Co2Ag2Cu3 (Cm) by GGA-PBEsol -> near-Fermi-level density of states (DOS, window half-width ≈ 0.2 eV) 0.711 states/eV per atom, spin polarization P close to the Fermi level -55.65 %, maximum atom-resolved spin moment 1.635 μ_B
fcc Ir, ε_biax = -3% in the (110) plane by HSE -> near-Fermi-level density of states (DOS, window half-width ≈ 0.2 eV) 0.637 states/eV per atom, mean magnitude of the group velocity on the Fermi surface 10.54 10⁵ m/s
bcc Fe (Im-3m, cubic), uniaxial [111] strain of -0.8% by LDA+SOC -> near-Fermi-level density of states (DOS, window half-width ≈ 0.2 eV) 1.025 states/eV per atom, maximum atom-resolved spin moment 1.995 μ_B, maximum on-site orbital magnetic moment (absolute value) 0.046 μ_B [expt.: unstrained Fe (bcc, Im-3m): ordered moment = 2.22 μB (for Fe, polarised neutron diffraction)]
1T-SiTe2 by PBEsol+D3(BJ) -> near-Fermi-level density of states (DOS, window half-width ≈ 0.2 eV) 0.454 states/eV per atom, mean magnitude of the group velocity on the Fermi surface 5.038 10⁵ m/s
trigonal BaRuGeO6 (P312, trigonal) by DFT-LDA -> near-Fermi-level density of states (DOS, window half-width ≈ 0.2 eV) 0.651 states/eV per atom, spin polarization P close to the Fermi level 31.33 %, maximum atom-resolved spin moment 0.654 μ_B
tetragonal Ti5N4 (I4/m, tetragonal) by r²SCAN -> near-Fermi-level density of states (DOS, window half-width ≈ 0.2 eV) 0.537 states/eV per atom
orthorhombic Li2AuBi (Cmcm, orthorhombic) by r²SCAN -> near-Fermi-level density of states (DOS, window half-width ≈ 0.2 eV) 0.072 states/eV per atom
Sc4AsSb2Bi (P2/m), at 0.5 GPa by HSE -> near-Fermi-level density of states (DOS, window half-width ≈ 0.2 eV) 0.102 states/eV per atom
GaAl3AsSb3 (P3m1) by SCAN+rVV10 -> near-Fermi-level density of states (DOS, window half-width ≈ 0.2 eV) 0.025 states/eV per atom
trigonal Co2Al3 (P-3m1, trigonal) by PBEsol+SOC -> near-Fermi-level density of states (DOS, window half-width ≈ 0.2 eV) 0.783 states/eV per atom
rhombohedral Hf2Mn3Ga (R-3m, rhombohedral), 10 GPa by r²SCAN-L -> near-Fermi-level density of states (DOS, window half-width ≈ 0.2 eV) 0.854 states/eV per atom
tetragonal Lu2Co2O3Se2 (I4/mmm, tetragonal) by GGA-PBEsol (remark: not the ground state) -> near-Fermi-level density of states (DOS, window half-width ≈ 0.2 eV) 0.655 states/eV per atom, spin polarization P close to the Fermi level -47.74 %, GH 35.01 GPa, Hill-averaged Young's modulus 91.77 GPa, C11 204.2 GPa, C12 71.62 GPa
trigonal SnMo2Se4Te2 (P3m1, trigonal) by DFT-LDA -> near-Fermi-level density of states (DOS, window half-width ≈ 0.2 eV) 0.248 states/eV per atom
orthorhombic Pd4Ag2Hg (Immm, orthorhombic) by DFT-LDA -> near-Fermi-level density of states (DOS, window half-width ≈ 0.2 eV) 0.701 states/eV per atom
orthorhombic Co3Pd (Imm2, orthorhombic) by GGA-PBEsol -> near-Fermi-level density of states (DOS, window half-width ≈ 0.2 eV) 0.909 states/eV per atom, mean magnitude of the group velocity on the Fermi surface 3.362 10⁵ m/s, spin polarization P close to the Fermi level -68.80 %, maximum atom-resolved spin moment 1.738 μ_B
tetragonal La5PSb4 (I4/mmm, tetragonal) by GGA-PBEsol -> near-Fermi-level density of states (DOS, window half-width ≈ 0.2 eV) 0.139 states/eV per atom